{"compound": "Al5P2As3", "space_group": "R3m", "method": "DFT-r2SCAN", "calculated E_gap [eV]": 1.68}
{"compound": "InAlSSe", "space_group": "No. 156", "method": "PBE0@PBE", "calculated E_gap [eV]": 2.60}
{"compound": "Cu2WP2Cl2", "space_group": "Fmm2", "method": "PBE0", "calculated E_gap [eV]": 1.65}
{"compound": "Y2GaSn2As(010) slab", "space_group": "No. 38", "system": "film 4.4 angstroms in thickness", "method": "DFT-PBEsol", "calculated E_gap [eV]": 0.00}
{"compound": "ScAl2P3(11-20) slab", "space_group": "No. 187", "system": "film 3.6 angstroms in thickness", "method": "DFT-PBEsol", "calculated E_gap [eV]": 0.50}
{"compound": "Na5Li3HfO6", "space_group": "No. 146", "method": "DFT-PBEsol", "calculated E_gap [eV]": 3.12}
{"compound": "TiMo3Te8", "space_group": "Pm", "method": "DFT (LDA)", "calculated E_gap [eV]": 0.00}
{"compound": "boron phosphide", "system": "freestanding sheet", "method": "DFT-HSE06", "calculated E_gap [eV]": 1.37}